Calculations on the initial uptake of tricarbonyl(trimethylenemethane)ruthenium after the inhibitor (dimethylamino)trimethylsilane (100 Pa; a full layer wherever it stays) on bare Ru(0001) versus methylated amorphous SiO2 (a model of SiOCH), with 2.8 Si-CH3 and 1.4 OH per nm² (precursor at 10 Pa) with transition-state theory on rev-vdW-DF2//r2SCAN+rVV10 (no better than guessing on published processes) (remark: this method missed its lab check on sticking probabilities; first steps on ideal surfaces, not a film's selectivity; one patch of a glass that a learned potential made; the slab may have a lower form; this approach missed its lab check on selectivity; uptake on Ru(0001) is rough; uptake on SiOCH may be too low) yield a log10 of the uptake rate ratio of Ru(0001) to SiOCH at 150 °C of 3.6, a log10 of the uptake rate ratio of Ru(0001) to SiOCH at 250 °C of 2.7 and a log10 of the uptake rate ratio of Ru(0001) to SiOCH at 350 °C of 2.1.